Simulation summary

Ge4SSeTe2 (space group P4/mmm) by SevenNet-l3i5 (machine-learned potential) → compression modulus 53 GPa
Hg3AsI3 (space group Pm, no. 6) by r2SCAN → compression modulus 15 GPa
Ba4SbTe2Cl (space group I4/mmm) by PBEsol → compression modulus 29 GPa
Pb3Sn2HgSe6 (space group C2/m) by PET-MAD-S 1.6 (machine-learned potential) → compression modulus 50 GPa
MgYIr4 (space group F-43m) by r2SCAN → compression modulus 214 GPa
LuWN3 (space group C2/m) by MACE-MPA-0 (machine-learned potential) (remark: doubtful: it relaxed to a cell whose proportions differ from the given one's by over 8%) → compression modulus 141 GPa
Mo3MnIn2C2 (space group P3m1) by PET-OMat-S (machine-learned potential) → compression modulus 155 GPa
SrPb2As2 (space group P-3m1) by r2SCAN → compression modulus 39 GPa
C18H10Cl2Sb2O4 (space group P21/c) by rVV10 → compression modulus 17 GPa
InGa2Al3P6 (space group P3m1) by r2SCAN → compression modulus 85 GPa
Nb2CSb MAX phase (space group P63/mmc) by PBEsol → compression modulus 190 GPa
Ti3MoZn2 (space group Cmmm, no. 65) by r2SCAN → compression modulus 135 GPa